First-principles data

Formula & System & Method & Remark & Reactive adsorption energy from the gas (negative if exothermic) [eV] \\
\hline
NF3 adsorbed on α-cristobalite SiO2(101) with 2.4 OSiMe3 and 2.4 OH per nm² & coverage 0.61 per nm², reacted: split into CH3NF2 (with CH3 from the surface, unbound) and F (on Si), 1 F-N bond opened & RPBE-D3//r2SCAN+rVV10 & not checked against measurements; one of several forms of this termination; other products may be lower & -3.36 \\
Ta(NMe2)5 adsorbed on bare Si(100), with buckled dimers (p(2×2)) & coverage 0.85 per nm², reacted: split into TaC6H18N3 (on Si) and 2 × C2H6N (on Si), 2 Ta-N bonds opened & r2SCAN+rVV10 & this method missed its lab check; other products may be lower & -3.73 \\
H2O on the bare molybdenum (110) surface & coverage 0.89 per nm², reacted: split into OH (on Mo) and H (on Mo), 1 O-H bond opened & r2SCAN+rVV10 & this method missed its lab check; other products may be lower & -2.35 \\
hexafluoroacetylacetone (enol) adsorbed on bare anatase TiO2(101) & coverage 0.86 per nm², reacted: split into C5HO2F6 (on Ti) and H (on O), 1 O-H bond opened & ωB97M-V//r2SCAN+rVV10 & not checked against measurements; other products may be lower & -1.57 \\
acetic acid adsorbed on bare monoclinic HfO2(001) & coverage 0.95 per nm², reacted: split into C2H3O (on Hf and O) and OH (on Hf), 1 C-O bond opened & rev-vdW-DF2//r2SCAN+rVV10 & the surface is metastable, as it has a lower form; other products may be lower & -3.16 \\
H2Se precursor or reactant on an unpassivated α-Al2O3(0001) surface & coverage 0.73 per nm², reacted: split into SeH (on Al) and H (on O), 1 Se-H bond opened & rev-vdW-DF2//r2SCAN+rVV10 & not checked against measurements; other products may be lower & -1.54 \\
InCl3 on p(2×2)-O/Ru(0001), 0.25 ML O in hcp hollows & coverage 0.99 per nm², reacted: split into In (on Ru) and 3 × Cl (on Ru), 3 In-Cl bonds opened & rev-vdW-DF2 & not checked against measurements; counts from the monomer, though the vapour can be largely dimers; other products may be lower & -3.31 \\
B2H6 adsorbed on bare TiN(111), ending in Ti & coverage 1.08 per nm², reacted: split into 2 × BH2 (on Ti) and 2 × H (on Ti), 4 B-H bonds opened & RPBE & the same calculation in r2SCAN+rVV10 missed its lab check; may include a change of the slab's magnetic state; the slab's magnetism is unchecked & -4.41 \\
ClF3 adsorbed on bare Ge(100), with buckled dimers (p(2×2)) & coverage 0.78 per nm², reacted: split into Cl (on Ge) and 3 × F (on Ge), 3 Cl-F bonds opened & ωB97M-V//r2SCAN+rVV10 & the same calculation in r2SCAN+rVV10 missed its lab check & -11.84 \\
HCOOH adsorbed on bare AlN(10-10) & coverage 1.08 per nm², reacted: split into CHO2 (on Al) and H (on N), 1 O-H bond opened & ωB97M-V//r2SCAN+rVV10 & not checked against measurements; other products may be lower & -4.33 \\